With r²SCAN, we obtain for Ca3Rh3Si2 (Pnma) an electronic density of states at the Fermi level N(EF) of 0.46 per eV per atom.

With r²SCAN, we obtain for Ti12CuIn3 (P4/mmm) an electronic density of states at the Fermi level N(EF) of 0.70 per eV per atom.